Simulation summary

| compound | space group | case | functional | remark | result | measured |
|---|---|---|---|---|---|---|
| epsilon-Au₃In | - | with the a axis shorter than b | r²SCAN + spin-orbit coupling | not checked against measurements | electron-phonon coupling constant λ 0.688; transport electron-phonon coupling constant λ_tr (along a) 0.729; transport electron-phonon coupling constant λ_tr (along b) 0.796; transport electron-phonon coupling constant λ_tr (along c) 0.716; logarithmic average phonon energy ω_log 5.24 meV | - |
| CrB-type NiB | - | - | r²SCAN | not checked against measurements | electron-phonon coupling constant λ 0.228; transport electron-phonon coupling constant λ_tr (along a) 0.242; transport electron-phonon coupling constant λ_tr (along b) 0.274; transport electron-phonon coupling constant λ_tr (along c) 0.291; logarithmic average phonon energy ω_log 32.5 meV | - |
| YCo₂B₂ | I4/mmm | - | RPBE | not checked against measurements | electron-phonon coupling constant λ 0.222; transport electron-phonon coupling constant λ_tr (along a) 0.219; transport electron-phonon coupling constant λ_tr (along c) 0.246; logarithmic average phonon energy ω_log 30.6 meV | - |
| C15 Al₂Sc | - | - | PBEsol | not checked against measurements | electron-phonon coupling constant λ 0.258; transport electron-phonon coupling constant λ_tr 0.274; logarithmic average phonon energy ω_log 25.2 meV | - |
| L10 PdZn | - | - | r²SCAN + spin-orbit coupling | not checked against measurements | electron-phonon coupling constant λ 0.178; transport electron-phonon coupling constant λ_tr (along a) 0.178; transport electron-phonon coupling constant λ_tr (along c) 0.214; logarithmic average phonon energy ω_log 13.2 meV | - |
| CaNi₂Ge₂ | I4/mmm | - | r²SCAN | not checked against measurements | electron-phonon coupling constant λ 0.437; transport electron-phonon coupling constant λ_tr (along a) 0.525; transport electron-phonon coupling constant λ_tr (along c) 0.408; logarithmic average phonon energy ω_log 13.1 meV | - |
| Sc2RuIn | P4/mmm | - | PBEsol | not checked against measurements | electron-phonon coupling constant λ 0.211; transport electron-phonon coupling constant λ_tr (along a) 0.226; transport electron-phonon coupling constant λ_tr (along c) 0.230; logarithmic average phonon energy ω_log 15.9 meV | - |
| YMgCu4 | F-43m | - | PBEsol | not checked against measurements | electron-phonon coupling constant λ 0.243; transport electron-phonon coupling constant λ_tr 0.244; logarithmic average phonon energy ω_log 15.9 meV | - |
| Pd₂In₃ | P3̄m1 | - | PBEsol | not checked against measurements | electron-phonon coupling constant λ 0.241; transport electron-phonon coupling constant λ_tr (along a) 0.255; transport electron-phonon coupling constant λ_tr (along c) 0.241; logarithmic average phonon energy ω_log 11.3 meV | - |
| V | Im-3m | - | PBEsol | not checked against measurements; the phonons aren't converged | electron-phonon coupling constant λ 1.53; transport electron-phonon coupling constant λ_tr 1.47; logarithmic average phonon energy ω_log 16.8 meV | electron–phonon coupling constant 0.6 (bcc) |
| Li2PdAl | F-43m | - | r²SCAN + spin-orbit coupling | not checked against measurements | electron-phonon coupling constant λ 0.384; transport electron-phonon coupling constant λ_tr 0.404; logarithmic average phonon energy ω_log 18.1 meV | - |
| B2 RuGa | Pm-3m | - | r²SCAN | not checked against measurements | electron-phonon coupling constant λ 0.491; transport electron-phonon coupling constant λ_tr 0.561; logarithmic average phonon energy ω_log 14.8 meV | - |
| SrAg₅ | P6/mmm | - | r²SCAN + spin-orbit coupling | not checked against measurements | electron-phonon coupling constant λ 0.280; transport electron-phonon coupling constant λ_tr (along a) 0.269; transport electron-phonon coupling constant λ_tr (along c) 0.269; logarithmic average phonon energy ω_log 8.47 meV | - |
| HfIr₃ | Pm3̄m | - | r²SCAN + spin-orbit coupling | not checked against measurements | electron-phonon coupling constant λ 0.342; transport electron-phonon coupling constant λ_tr 0.339; logarithmic average phonon energy ω_log 16.4 meV | - |
| stage-1 LiC₆ | - | - | PBEsol | not checked against measurements | electron-phonon coupling constant λ 0.320; transport electron-phonon coupling constant λ_tr (along a) 0.332; transport electron-phonon coupling constant λ_tr (along c) 0.347; logarithmic average phonon energy ω_log 87.5 meV | - |
| cubic Laves phase ZrMo₂ | - | - | RPBE | not checked against measurements | electron-phonon coupling constant λ 0.282; transport electron-phonon coupling constant λ_tr 0.290; logarithmic average phonon energy ω_log 18.2 meV | - |
| CaPt₅ | P6/mmm | - | r²SCAN + spin-orbit coupling | not checked against measurements | electron-phonon coupling constant λ 0.376; transport electron-phonon coupling constant λ_tr (along a) 0.423; transport electron-phonon coupling constant λ_tr (along c) 0.382; logarithmic average phonon energy ω_log 8.64 meV | - |
| Nb₂B₃ | Cmcm | - | PBEsol | not checked against measurements | electron-phonon coupling constant λ 0.374; transport electron-phonon coupling constant λ_tr (along a) 0.382; transport electron-phonon coupling constant λ_tr (along b) 0.380; transport electron-phonon coupling constant λ_tr (along c) 0.364; logarithmic average phonon energy ω_log 36.6 meV | - |
| C15 Al₂La | - | - | r²SCAN + spin-orbit coupling | not checked against measurements | electron-phonon coupling constant λ 0.658; transport electron-phonon coupling constant λ_tr 0.632; logarithmic average phonon energy ω_log 15.0 meV | - |
| δ-Pd₂Al₃ | - | - | PBEsol | not checked against measurements | electron-phonon coupling constant λ 0.193; transport electron-phonon coupling constant λ_tr (along a) 0.202; transport electron-phonon coupling constant λ_tr (along c) 0.181; logarithmic average phonon energy ω_log 21.2 meV | - |
| D03 Cu₃Al | - | - | r²SCAN | not checked against measurements; the phonons aren't converged; the lattice has imaginary phonons at 295 K in one or more functionals | electron-phonon coupling constant λ 0.294; transport electron-phonon coupling constant λ_tr 0.331; logarithmic average phonon energy ω_log 12.6 meV | - |
| CrB-type CaSi | Cmcm | - | PBEsol | not checked against measurements | electron-phonon coupling constant λ 0.253; transport electron-phonon coupling constant λ_tr (along a) 0.293; transport electron-phonon coupling constant λ_tr (along b) 0.240; transport electron-phonon coupling constant λ_tr (along c) 0.259; logarithmic average phonon energy ω_log 23.6 meV | - |
| V3B4 | Immm | - | r²SCAN | not checked against measurements | electron-phonon coupling constant λ 0.280; transport electron-phonon coupling constant λ_tr (along a) 0.281; transport electron-phonon coupling constant λ_tr (along b) 0.297; transport electron-phonon coupling constant λ_tr (along c) 0.296; logarithmic average phonon energy ω_log 43.0 meV | - |
| C49 HfSi2 | Cmcm | - | PBEsol | not checked against measurements | electron-phonon coupling constant λ 0.223; transport electron-phonon coupling constant λ_tr (along a) 0.219; transport electron-phonon coupling constant λ_tr (along b) 0.223; transport electron-phonon coupling constant λ_tr (along c) 0.216; logarithmic average phonon energy ω_log 23.8 meV | - |